Relaxed structures from a DFT study of interstitial H near the interface of HfO2 on Ge(001)

They can include metastable forms and reference structures, such as a clean host or a free molecule. Learned potentials proposed many of the starting structures, and made any amorphous part.

A periodic cell (Ge176H9Hf74O172, net moment 1 μB), relaxed in HSE06:
431
Lattice="11.3521 11.3521 0 -11.3521 11.3521 0 -0.0988 -0.4446 27.7928" pbc="T T T"
Ge -0.291 8.847 0.398
Ge -0.276 20.191 0.413
Ge 0.419 2.473 0.492
Ge -3.174 5.558 0.504
Ge -5.465 7.987 0.485
Ge 5.896 7.985 0.486
Ge 0.411 13.837 0.489
Ge -3.158 16.906 0.516
Ge -8.643 11.413 0.599
Ge -2.607 11.375 0.646
Ge 2.705 11.424 0.587
Ge 8.76 11.363 0.649
Ge 5.136 14.653 0.646
Ge 3.337 5.041 0.672
Ge -6.216 14.623 0.667
Ge 3.335 16.41 0.672
Ge -1.532 7.07 1.63
Ge -4.255 9.824 1.711
Ge 7.107 9.823 1.706
Ge -1.506 18.416 1.66
Ge 4.248 6.931 1.947
Ge 1.306 9.933 1.927
Ge -7.124 12.753 1.936
Ge 4.233 12.778 1.898
Ge 1.313 21.28 1.946
Ge -1.241 1.417 2.043
Ge 1.502 4.109 1.958
Ge -1.247 12.773 2.04
Ge -4.382 15.49 2.037
Ge 1.506 15.466 1.958
Ge 6.971 15.492 2.035
Ge 4.25 18.287 1.958
Ge -0.077 5.634 3.099
Ge -0.041 16.985 3.147
Ge -2.851 8.44 3.235
Ge 2.783 8.442 3.234
Ge -5.667 11.248 3.206
Ge 5.69 11.283 3.156
Ge -2.848 19.788 3.242
Ge -2.829 2.77 3.343
Ge -2.831 14.126 3.345
Ge 2.79 19.791 3.253
Ge 2.819 14.048 3.449
Ge -5.682 5.623 3.467
Ge 5.667 5.625 3.462
Ge -11.327 11.281 3.498
Ge 0.022 11.281 3.489
Ge -8.537 14.05 3.463
Ge 1.328 7.001 4.594
Ge 4.242 9.908 4.609
Ge -1.418 4.254 4.691
Ge -1.467 9.823 4.749
Ge -7.103 9.859 4.673
Ge -4.248 12.636 4.69
Ge 7.106 12.629 4.68
Ge -1.423 15.606 4.702
Ge 1.381 18.345 4.654
Ge -4.239 7.074 4.768
Ge 7.107 7.069 4.772
Ge -7.105 15.516 4.81
Ge 4.243 15.507 4.803
Ge -1.461 21.169 4.755
Ge -9.92 12.682 4.902
Ge 1.429 12.686 4.89
Ge 2.713 5.603 6.048
Ge -0.015 8.396 6.117
Ge 5.655 8.549 6.073
Ge -5.652 14.066 6.15
Ge 5.703 14.063 6.133
Ge 2.794 16.951 6.129
Ge -0.009 19.744 6.127
Ge -0.026 2.813 6.182
Ge -2.825 5.636 6.164
Ge -5.697 8.468 6.154
Ge -8.47 11.234 6.212
Ge 2.878 11.235 6.196
Ge -2.864 11.26 6.159
Ge 8.488 11.254 6.157
Ge -0.031 14.162 6.179
Ge -2.827 16.989 6.179
Ge 3.902 7.338 7.224
Ge -4.25 4.163 7.54
Ge -7.139 7.02 7.541
Ge 1.377 9.833 7.548
Ge -1.451 1.346 7.566
Ge 1.42 4.218 7.597
Ge -1.406 7.025 7.603
Ge -9.941 9.799 7.559
Ge -4.266 9.864 7.589
Ge 7.078 9.864 7.592
Ge -7.046 12.672 7.609
Ge -1.442 12.691 7.569
Ge 4.298 12.677 7.593
Ge -4.183 15.451 7.551
Ge 1.417 15.558 7.591
Ge -1.399 18.37 7.611
H 4.907 6.274 8.193
Ge -5.71 5.579 8.934
Ge -0.028 11.255 8.95
Ge -0.012 -0.11 8.952
Ge -2.838 2.782 8.998
Ge 2.867 2.771 8.982
Ge 0 5.603 9.024
Ge -8.55 8.398 9.008
Ge -2.822 8.469 9.009
Ge 2.74 8.461 9.014
Ge 8.531 8.46 9.008
Ge -5.65 11.256 9.04
Ge 5.694 11.265 9.029
Ge -2.799 14.103 9.02
Ge 2.854 14.115 8.978
Ge 0.012 16.951 9.03
Ge -5.491 16.712 9.161
Ge 1.415 1.319 10.326
Ge -4.281 7.007 10.318
Ge 1.415 12.659 10.327
Ge -1.379 4.158 10.429
Ge -7.118 9.823 10.384
Ge 4.246 9.819 10.378
Ge -4.221 12.688 10.43
Ge 7.122 12.7 10.416
Ge -1.358 15.507 10.443
Ge 4.243 15.551 10.43
Ge -4.208 18.35 10.393
Ge 4.257 4.126 10.515
Ge 1.379 7.011 10.477
Ge -1.39 9.868 10.477
Ge 9.958 9.868 10.478
Ge 1.378 18.375 10.482
Ge -2.817 5.664 11.732
Ge 0.041 2.668 11.817
Ge -5.715 8.368 11.758
Ge 5.642 8.357 11.761
Ge -8.545 11.264 11.755
Ge 2.808 11.252 11.752
Ge 0.056 14.014 11.826
Ge 5.681 14.098 11.81
Ge -2.754 17.013 11.794
Ge 2.767 5.561 11.89
Ge -2.761 11.352 11.89
Ge 8.58 11.361 11.879
Ge -5.651 14.047 11.876
Ge 2.757 16.914 11.88
Ge 0.011 8.448 11.969
Ge 0.013 19.807 11.979
Ge -4.072 4.083 13.102
Ge -4.295 9.89 13.069
Ge 7.06 9.89 13.069
Ge -4.048 15.426 13.126
Ge -7.15 6.968 13.239
Ge -7.183 12.677 13.203
Ge 4.17 12.705 13.159
Ge 1.336 4.126 13.302
Ge -1.452 6.99 13.341
Ge 4.21 6.968 13.252
Ge -9.872 9.926 13.337
Ge 1.476 9.914 13.334
Ge 1.347 15.475 13.306
Ge -1.312 1.336 13.411
Ge -1.305 12.687 13.418
Ge -1.406 18.346 13.397
Ge -5.439 5.63 14.298
Ge -5.424 16.98 14.3
Ge 5.51 11.156 14.427
Ge -0.539 5.076 14.527
Ge -3.159 8.345 14.548
Ge -5.841 11.132 14.452
Ge -2.257 3.286 14.578
Ge 8.208 8.35 14.554
Ge -8.174 8.719 14.633
Ge 3.18 8.726 14.635
Ge -2.233 14.637 14.605
Ge -0.505 16.42 14.565
Ge 2.617 2.522 14.693
O -4.575 7.204 14.697
O 6.798 7.199 14.694
Ge 2.627 13.871 14.687
Ge -11.09 11.425 14.912
Ge 0.268 11.422 14.908
O -6.967 9.966 15.234
O 4.365 10.005 15.212
O 1.468 1.33 15.52
O 1.483 12.673 15.512
H -5.013 11.786 15.574
H 6.318 11.815 15.558
O -5.488 5.182 16.003
H -0.096 5.328 15.956
O -5.478 16.533 16.004
H -0.052 16.636 15.998
O -7.841 14.185 16.135
O 3.516 14.181 16.131
O 2.592 8.439 16.232
O -3.364 8.798 16.247
O 2.58 19.784 16.224
O -2.709 3.015 16.262
O 7.996 8.799 16.252
O -0.457 10.761 16.327
O 10.889 10.76 16.33
O -2.676 14.357 16.293
O 2.999 5.618 16.372
O 2.995 16.964 16.37
O -2.896 5.927 16.675
O -2.885 17.273 16.678
Hf -4.786 7.101 16.853
Hf 6.577 7.098 16.851
O 0.014 7.884 17.008
O 0.015 19.233 17.016
O 4.974 8.083 17.147
O -6.403 8.056 17.186
O -7.046 11.877 17.334
O 4.315 11.884 17.34
Hf 1.813 6.885 17.43
Hf 1.819 18.234 17.433
Hf -3.888 4.168 17.463
O -9.285 10.635 17.524
O 2.072 10.635 17.531
O -3.284 11.837 17.507
O 8.076 11.834 17.508
O -5.592 14.364 17.508
O 5.756 14.366 17.509
Hf -3.882 15.516 17.468
Hf 3.955 4.378 17.565
Hf -7.346 9.792 17.561
Hf 4.017 9.805 17.552
Hf 3.958 15.729 17.562
Hf -8.949 12.644 17.726
Hf 2.407 12.643 17.725
O 0.239 5.62 17.917
O 0.244 16.975 17.932
Hf 0.237 9.685 18.041
Hf -5.166 12.436 17.964
Hf 6.198 12.445 17.973
Hf 0.24 21.036 18.043
O 2.179 3.314 18.117
O 2.184 14.664 18.116
Hf -1.54 6.691 18.178
Hf -3.195 9.804 18.16
Hf 8.159 9.803 18.166
O -5.265 10.272 18.191
O 6.09 10.279 18.203
Hf -1.536 18.042 18.184
O -5.532 5.61 18.351
O 5.814 5.617 18.351
Hf -1.639 1.529 18.543
O -3.781 7.701 18.524
O 7.572 7.7 18.527
Hf -1.641 12.887 18.535
O 0.472 1.197 18.578
O 0.475 12.554 18.575
O -1.517 8.601 18.78
O -1.515 19.952 18.785
O 2.774 5.657 18.901
O 1.838 8.307 18.897
O -1.512 10.878 18.871
O 9.841 10.875 18.884
O 2.781 17.008 18.901
O 1.859 19.666 18.89
O -0.923 3.461 18.974
O -3.058 5.244 18.965
O -3.337 14.059 18.974
O 8.01 14.054 18.964
O -0.921 14.816 18.977
O -3.062 16.597 18.968
Hf 0.878 4.253 19.295
Hf 0.882 15.599 19.297
O -7.413 9.872 19.572
O 3.936 9.859 19.565
O -8.49 12.467 19.755
O 2.864 12.465 19.755
Hf -4.598 6.432 19.927
O -5.626 12.312 19.859
O 5.727 12.316 19.865
O -7.125 15.108 19.868
O 4.227 15.107 19.873
Hf -4.6 17.783 19.929
O 0.603 10.211 20.047
O 0.616 21.563 20.044
O -3.627 10.176 20.13
O 7.721 10.176 20.137
O -1.139 6.128 20.176
O -1.145 17.481 20.183
Hf -2.313 4.027 20.467
O -5.405 8.156 20.52
O 5.948 8.156 20.523
Hf -2.314 15.379 20.469
O -1.309 1.371 20.617
Hf -5.629 10.234 20.576
Hf 5.717 10.234 20.57
O -1.305 12.718 20.612
Hf 0.978 0.844 20.662
Hf -8.944 9.099 20.748
Hf 2.402 9.096 20.747
Hf 0.978 12.196 20.659
O 1.23 2.866 20.829
O 1.234 14.215 20.833
Hf 3.382 5.431 20.853
Hf -6.94 13.435 20.897
Hf 4.411 13.435 20.902
Hf 3.383 16.783 20.855
O 1.225 5.434 21.012
Hf -1.817 10.427 20.987
Hf 9.529 10.426 20.997
O 1.225 16.785 21.012
O -3.532 5.434 21.33
O 3.329 7.353 21.34
O -3.536 16.783 21.332
O 3.331 18.705 21.341
O -6.005 5.781 21.472
O 5.345 5.782 21.472
O -0.917 3.914 21.916
Hf -0.384 6.751 21.932
O -1.82 8.597 21.906
O -0.916 15.258 21.915
Hf -0.383 18.105 21.933
O -1.82 19.948 21.91
O -7.185 9.551 22.034
O 4.167 9.551 22.03
O -9.34 10.839 21.992
O 2.01 10.837 21.99
O -3.307 3.026 22.052
O 0.886 8.326 22.13
O -3.306 14.377 22.056
O 0.888 19.678 22.128
O -5.931 11.673 22.22
O 5.42 11.67 22.224
Hf -6.201 7.763 22.403
Hf 5.15 7.761 22.404
O -0.443 11.234 22.355
O 10.912 11.231 22.354
O -2.993 11.51 22.368
O 8.359 11.51 22.377
O 3.026 4.388 22.531
O -8.144 13.1 22.477
O 3.208 13.099 22.481
O -6.023 14.494 22.491
O 5.33 14.494 22.498
O 3.026 15.739 22.533
Hf 1.001 3.897 22.624
Hf 1.001 15.248 22.626
O -4.61 9.227 22.726
O 6.743 9.22 22.735
Hf -1.69 13.216 22.747
Hf -1.693 1.866 22.751
Hf -4.6 4.504 22.767
Hf -4.601 15.853 22.77
Hf -7.71 11.23 23.294
Hf 3.639 11.228 23.294
O 0.341 2.068 23.401
O -1.822 6.455 23.352
O -4.595 6.708 23.369
O 6.756 6.702 23.372
Hf 0.597 9.884 23.445
O 0.342 13.42 23.405
O -1.822 17.804 23.352
Hf 0.602 21.235 23.445
O 0.63 5.728 23.52
O 0.629 17.08 23.518
Hf -2.975 8.215 23.641
Hf 8.378 8.212 23.646
Hf -4.56 11.167 23.741
Hf 6.787 11.158 23.745
Hf -7.503 14.56 23.968
Hf 3.848 14.562 23.972
O -6.754 7.499 24.334
O 4.598 7.497 24.334
O -8.916 9.874 24.301
O 2.432 9.87 24.302
O -1.82 3.411 24.427
O -1.026 9.076 24.431
O -1.814 14.766 24.427
O -1.021 20.424 24.431
O -6.356 10.439 24.62
O 4.993 10.435 24.622
O -2.061 12.346 24.619
O 9.309 12.343 24.625
O 1.866 3.701 24.665
O -3.975 4.565 24.719
O 1.866 15.055 24.669
O -3.971 15.908 24.727
O 4.893 4.732 24.751
O -4.63 12.978 24.752
O 6.736 12.968 24.76
O 4.886 16.086 24.76
O -3.38 9.899 24.885
O 7.978 9.898 24.889
O -8.25 12.76 24.913
O 3.102 12.761 24.917
Hf -1.993 5.391 25.057
O -11.054 11.213 25.128
O 0.29 11.217 25.128
Hf -1.988 16.743 25.059
Hf 1.129 1.728 25.236
Hf 1.128 13.082 25.241
Hf -5.274 6.314 25.284
Hf 6.08 6.312 25.285
Hf 1.441 5.734 25.443
Hf 1.443 17.094 25.441
O -3.234 7.012 25.457
O -3.234 18.363 25.456
Hf -7.68 8.878 25.56
Hf 3.669 8.872 25.561
Hf -1.638 10.644 25.581
Hf 9.723 10.636 25.584
Hf -3.098 13.799 25.635
Hf 8.266 13.785 25.644
O 2.178 7.527 25.688
O 2.177 18.888 25.68
O -0.363 5.745 26.152
O -0.361 17.106 26.152
O -6.115 7.829 26.649
O -0.157 2.462 26.665
O 5.238 7.821 26.651
O -0.163 13.825 26.661
O -2.732 4.131 26.945
O 2.587 4.965 26.92
H 0.289 8.042 26.88
O -2.725 15.486 26.949
O 2.581 16.336 26.924
H 0.314 19.383 26.901
O -2.853 11.946 26.988
O 8.513 11.936 26.992
H -5.849 13.783 27.046
H 5.507 13.827 27.022
O -7.966 9.946 27.248
O 3.38 9.949 27.24
O -4.665 6.072 27.609
O -1.504 9.781 27.575
O 9.867 9.771 27.579
O -9.78 12.23 27.597
O 1.564 12.242 27.589
O -4.642 17.431 27.619

A periodic cell (Ge176H9Hf74O172, charge -1), relaxed in HSE06:
431
Lattice="11.3521 11.3521 0 -11.3521 11.3521 0 -0.0988 -0.4446 27.7928" pbc="T T T"
Ge -0.282 8.837 0.414
Ge -0.28 20.187 0.42
Ge 0.415 2.476 0.494
Ge -3.164 5.549 0.512
Ge -5.458 7.976 0.485
Ge 5.893 7.98 0.49
Ge 0.417 13.829 0.492
Ge -3.16 16.901 0.518
Ge -8.644 11.415 0.597
Ge -2.597 11.363 0.65
Ge 2.707 11.417 0.594
Ge 3.337 5.039 0.679
Ge 8.758 11.361 0.654
Ge -6.215 14.621 0.671
Ge 5.14 14.623 0.664
Ge 3.343 16.392 0.672
Ge -1.516 7.06 1.655
Ge -4.249 9.81 1.707
Ge 7.104 9.816 1.716
Ge -1.509 18.412 1.667
Ge 1.314 9.928 1.939
Ge -7.123 12.747 1.937
Ge 4.232 12.752 1.931
Ge 1.314 21.279 1.945
Ge -1.24 1.413 2.047
Ge 1.504 4.104 1.965
Ge 4.253 6.926 1.957
Ge -1.241 12.768 2.042
Ge -4.38 15.486 2.041
Ge 1.512 15.458 1.958
Ge 6.972 15.484 2.039
Ge 4.253 18.276 1.955
Ge -0.054 5.629 3.134
Ge -0.033 16.978 3.142
Ge -2.848 8.434 3.244
Ge 2.785 8.433 3.248
Ge -5.662 11.231 3.192
Ge 5.687 11.248 3.199
Ge -2.83 2.765 3.348
Ge -2.829 14.116 3.346
Ge -2.849 19.785 3.251
Ge 2.79 19.783 3.251
Ge -5.682 5.617 3.47
Ge -11.324 11.278 3.503
Ge 0.024 11.276 3.495
Ge -8.533 14.046 3.466
Ge 2.816 14.042 3.461
Ge -5.684 16.969 3.472
Ge 1.361 6.986 4.636
Ge -1.418 4.246 4.701
Ge -7.106 9.856 4.669
Ge 4.249 9.86 4.662
Ge -4.252 12.614 4.674
Ge 7.108 12.623 4.692
Ge -1.411 15.602 4.693
Ge 1.376 18.345 4.656
Ge -4.241 7.07 4.774
Ge 7.11 7.068 4.78
Ge -1.462 9.817 4.758
Ge -7.108 15.508 4.819
Ge 4.242 15.504 4.81
Ge -1.46 21.17 4.759
Ge -9.919 12.681 4.907
Ge 1.429 12.677 4.901
Ge 2.777 5.617 6.115
Ge -0.011 8.389 6.121
Ge -5.634 14.053 6.128
Ge 5.701 14.06 6.141
Ge 2.79 16.951 6.131
Ge -0.012 19.745 6.134
Ge -0.027 2.812 6.19
Ge -2.824 5.634 6.17
Ge -5.7 8.469 6.155
Ge 5.665 8.496 6.152
Ge -8.465 11.234 6.217
Ge 2.881 11.23 6.209
Ge -2.865 11.257 6.155
Ge 8.49 11.252 6.168
Ge -0.031 14.159 6.182
Ge -2.793 17.001 6.165
Ge -4.251 4.162 7.546
Ge -7.145 7.023 7.543
Ge 4.172 7.087 7.496
Ge -4.182 15.486 7.501
Ge -1.45 1.344 7.569
Ge 1.424 4.21 7.596
Ge -1.405 7.022 7.61
Ge -9.947 9.805 7.558
Ge 1.403 9.801 7.559
Ge -4.271 9.868 7.591
Ge 7.106 9.855 7.61
Ge -7.051 12.689 7.605
Ge -1.453 12.696 7.571
Ge 4.302 12.672 7.606
Ge 1.41 15.562 7.596
Ge -1.412 18.398 7.628
H 4.346 4.258 7.702
Ge 5.313 5.253 8.621
Ge -5.715 5.581 8.934
Ge -0.018 11.243 8.946
Ge -0.035 -0.125 8.959
Ge -2.84 2.779 9.003
Ge 2.843 2.76 8.998
Ge 0.004 5.597 9.025
Ge -8.558 8.402 9.01
Ge 2.798 8.42 9.017
Ge -2.826 8.472 9.006
Ge 5.693 11.249 9.034
Ge -5.663 11.264 9.033
Ge -2.819 14.138 9.011
Ge 2.85 14.117 8.977
Ge -0.006 16.954 9.027
Ge 8.479 8.418 9.066
Ge 6.924 6.85 10.159
Ge 1.39 1.302 10.319
Ge -4.286 7.011 10.318
Ge 1.408 12.666 10.327
Ge -1.381 4.159 10.432
Ge -7.128 9.831 10.384
Ge 4.245 9.815 10.406
Ge -4.243 12.715 10.417
Ge 7.116 12.695 10.418
Ge 4.237 15.555 10.431
Ge 4.195 4.171 10.511
Ge 1.377 7.019 10.478
Ge -1.399 9.877 10.476
Ge 9.934 9.854 10.468
Ge -1.39 15.533 10.453
Ge 1.366 18.378 10.478
Ge -2.823 5.666 11.731
Ge 5.687 8.324 11.709
Ge -2.864 17.072 11.689
Ge 0.035 2.663 11.82
Ge -5.722 8.375 11.755
Ge -8.566 11.265 11.756
Ge 2.8 11.26 11.753
Ge 0.036 14.027 11.813
Ge -5.667 14.103 11.848
Ge 5.674 14.098 11.808
Ge 2.741 5.58 11.922
Ge -2.778 11.375 11.875
Ge 8.575 11.355 11.881
Ge 2.748 16.92 11.878
Ge 0.006 8.457 11.963
Ge -0.007 19.81 11.969
Ge -4.082 4.086 13.1
Ge -4.303 9.905 13.062
Ge 7.041 9.886 13.054
Ge -4.05 15.459 13.097
Ge -7.157 6.976 13.237
Ge 4.22 6.997 13.23
Ge -7.195 12.707 13.171
Ge 4.161 12.712 13.164
Ge 1.315 4.131 13.312
Ge -1.459 6.998 13.335
Ge -9.889 9.92 13.337
Ge 1.471 9.92 13.336
Ge 1.331 15.483 13.3
Ge -1.471 18.342 13.326
Ge -1.325 1.339 13.412
Ge -1.317 12.699 13.411
Ge -5.445 5.637 14.294
Ge -5.438 16.989 14.293
Ge -5.856 11.156 14.431
Ge 5.506 11.158 14.422
Ge -0.56 5.081 14.527
Ge -3.165 8.358 14.54
Ge 8.193 8.36 14.541
Ge -0.538 16.445 14.522
Ge -2.269 3.287 14.579
Ge -8.182 8.73 14.631
Ge 3.184 8.73 14.629
Ge -2.252 14.653 14.582
Ge 2.609 2.527 14.69
O -4.575 7.209 14.696
O 6.784 7.21 14.702
Ge 2.615 13.88 14.685
Ge 0.252 0.076 14.909
Ge 0.257 11.428 14.903
O -6.981 9.989 15.224
O 4.363 10.012 15.221
O 1.467 1.326 15.521
O 1.473 12.679 15.514
H -5.034 11.81 15.558
H 6.315 11.821 15.555
H -0.079 16.696 15.946
O -5.488 5.188 16.002
H -0.116 5.34 15.955
O -5.481 16.539 16.003
O -7.854 14.18 16.14
O 3.502 14.183 16.136
O 2.593 8.441 16.229
O -3.363 8.802 16.245
O 2.589 19.79 16.231
O -2.715 3.016 16.268
O 7.993 8.803 16.25
O -0.462 10.767 16.329
O 10.887 10.767 16.335
O -2.696 14.371 16.272
O 2.996 5.616 16.374
O 2.995 16.968 16.372
O -2.895 5.93 16.679
O -2.89 17.282 16.679
Hf -4.782 7.104 16.848
Hf 6.574 7.105 16.846
O 0.013 7.888 17.009
O 0.013 19.239 17.015
O -6.392 8.07 17.178
O 4.966 8.078 17.167
O -7.042 11.883 17.337
O 4.31 11.886 17.339
Hf 1.816 6.889 17.428
Hf 1.815 18.238 17.431
Hf -3.89 4.172 17.464
Hf 4.01 9.805 17.546
O -9.283 10.638 17.529
O 2.068 10.639 17.53
O -3.281 11.838 17.504
O 8.074 11.838 17.509
O -5.596 14.368 17.505
O 5.753 14.369 17.509
Hf -3.887 15.523 17.457
Hf 3.955 4.38 17.563
Hf -7.344 9.801 17.552
Hf 3.954 15.731 17.562
Hf -8.948 12.65 17.715
Hf 2.404 12.649 17.713
O 0.241 5.626 17.922
O 0.241 16.977 17.926
Hf 0.236 9.689 18.037
Hf -5.16 12.445 17.964
Hf 6.194 12.445 17.964
Hf 0.237 21.041 18.041
O 2.18 3.316 18.126
O 2.18 14.668 18.122
Hf -1.538 6.694 18.179
Hf -3.195 9.806 18.158
Hf 8.159 9.805 18.16
O -5.263 10.278 18.199
O 6.089 10.28 18.201
Hf -1.538 18.046 18.18
O -5.534 5.614 18.352
O 5.813 5.617 18.352
Hf -1.64 1.533 18.541
O -3.779 7.703 18.523
O 7.574 7.702 18.526
Hf -1.641 12.886 18.533
O 0.474 1.201 18.577
O 0.474 12.554 18.574
O -1.516 8.602 18.784
O -1.515 19.955 18.787
O 2.777 5.661 18.903
O 1.843 8.31 18.895
O -1.512 10.879 18.87
O 9.841 10.878 18.88
O 2.777 17.011 18.902
O 1.849 19.663 18.895
O -0.921 3.464 18.974
O -3.057 5.247 18.966
O -3.34 14.057 18.966
O 8.013 14.06 18.967
O -0.922 14.815 18.974
O -3.06 16.596 18.965
Hf 0.878 4.258 19.297
Hf 0.878 15.607 19.297
O -7.415 9.869 19.566
O 3.934 9.865 19.562
O -8.488 12.47 19.753
O 2.864 12.47 19.751
Hf -4.597 6.433 19.925
O -5.624 12.318 19.859
O 5.727 12.319 19.858
O -7.122 15.11 19.873
O 4.228 15.111 19.872
Hf -4.598 17.785 19.924
O 0.601 10.212 20.046
O 0.609 21.565 20.046
O -3.625 10.178 20.132
O 7.724 10.178 20.135
O -1.137 6.127 20.179
O -1.141 17.479 20.18
Hf -2.312 4.028 20.467
O -5.402 8.158 20.52
O 5.95 8.158 20.52
Hf -2.314 15.378 20.465
O -1.308 1.371 20.616
Hf -5.631 10.236 20.566
Hf 5.718 10.235 20.562
O -1.307 12.719 20.611
Hf 0.983 0.847 20.656
Hf -8.945 9.098 20.745
Hf 2.405 9.097 20.743
Hf 0.981 12.198 20.652
O 1.231 2.868 20.832
O 1.231 14.218 20.832
Hf 3.384 5.432 20.854
Hf -6.94 13.436 20.897
Hf 4.411 13.436 20.895
Hf 3.383 16.785 20.854
O 1.227 5.436 21.015
Hf -1.813 10.425 20.985
Hf 9.535 10.424 20.991
O 1.226 16.788 21.013
O -3.533 5.434 21.329
O 3.332 7.355 21.34
O -3.534 16.784 21.328
O 3.332 18.707 21.341
O -6.005 5.783 21.471
O 5.347 5.784 21.473
O -0.915 3.914 21.917
Hf -0.38 6.749 21.933
O -1.817 8.596 21.906
O -0.916 15.261 21.914
Hf -0.382 18.103 21.933
O -1.817 19.946 21.908
O -7.181 9.553 22.028
O 4.171 9.553 22.026
O -9.339 10.838 21.989
O 2.012 10.837 21.986
O -3.304 3.027 22.053
O 0.888 8.325 22.127
O -3.305 14.377 22.052
O 0.888 19.677 22.127
O -5.928 11.673 22.22
O 5.424 11.671 22.22
Hf -6.199 7.764 22.401
Hf 5.154 7.763 22.402
O -0.44 11.233 22.354
O 10.912 11.231 22.354
O -2.989 11.509 22.371
O 8.363 11.51 22.375
O 3.027 4.388 22.533
O -8.142 13.1 22.479
O 3.21 13.098 22.477
O -6.022 14.495 22.497
O 5.331 14.493 22.495
O 3.026 15.738 22.53
Hf 1.002 3.896 22.627
Hf 1 15.247 22.626
O -4.606 9.224 22.731
O 6.747 9.219 22.736
Hf -1.69 13.214 22.747
Hf -1.69 1.863 22.751
Hf -4.599 4.503 22.767
Hf -4.597 15.855 22.768
Hf -7.707 11.228 23.292
Hf 3.644 11.227 23.29
O 0.343 2.067 23.405
O -1.819 6.451 23.353
O -4.592 6.707 23.367
O 6.759 6.703 23.37
Hf 0.602 9.884 23.442
O 0.342 13.42 23.406
O -1.82 17.801 23.353
Hf 0.603 21.235 23.442
O 0.634 5.727 23.521
O 0.633 17.078 23.519
Hf -2.971 8.212 23.642
Hf 8.381 8.21 23.645
Hf -4.558 11.16 23.74
Hf 6.792 11.157 23.741
Hf -7.502 14.561 23.971
Hf 3.849 14.561 23.968
O -6.751 7.498 24.331
O 4.603 7.498 24.333
O -8.912 9.867 24.296
O 2.438 9.867 24.296
O -1.82 3.408 24.428
O -1.019 9.072 24.43
O -1.818 14.762 24.427
O -1.017 20.421 24.431
O -6.354 10.437 24.619
O 4.997 10.437 24.619
O -2.043 12.34 24.623
O 9.319 12.338 24.627
O 1.867 3.699 24.668
O -3.974 4.569 24.719
O 1.868 15.052 24.666
O -3.974 15.916 24.722
O 4.888 4.733 24.761
O -4.613 12.97 24.757
O 6.746 12.966 24.76
O 4.888 16.085 24.753
O -3.371 9.898 24.885
O 7.983 9.897 24.887
O -8.248 12.758 24.914
O 3.106 12.759 24.912
Hf -1.993 5.388 25.058
O -11.049 11.208 25.13
O 0.3 11.211 25.128
Hf -1.991 16.74 25.061
Hf 1.13 1.725 25.241
Hf 1.132 13.078 25.24
Hf -5.271 6.312 25.282
Hf 6.082 6.312 25.286
Hf 1.445 5.731 25.448
Hf 1.446 17.086 25.444
O -3.231 7.014 25.455
O -3.231 18.365 25.456
Hf -7.679 8.873 25.561
Hf 3.672 8.872 25.562
Hf -1.628 10.635 25.584
Hf 9.727 10.631 25.587
Hf -3.083 13.783 25.645
O 2.183 7.526 25.686
Hf 8.277 13.775 25.651
O 2.182 18.88 25.683
O -0.362 5.742 26.151
O -0.358 17.096 26.15
O -6.115 7.818 26.65
O -0.164 2.457 26.663
O 5.239 7.82 26.652
O -0.16 13.814 26.662
O -2.727 4.127 26.945
O 2.581 4.964 26.928
H 0.298 8.027 26.898
O -2.726 15.483 26.946
O 2.587 16.32 26.922
H 0.302 19.378 26.905
O -2.841 11.936 26.99
O 8.515 11.934 26.993
H -5.849 13.787 27.047
H 5.51 13.786 27.042
O -7.973 9.948 27.239
O 3.382 9.95 27.238
O -4.65 6.067 27.608
O -1.493 9.771 27.577
O 9.861 9.768 27.581
O -9.781 12.234 27.595
O 1.575 12.239 27.591
O -4.641 17.429 27.616
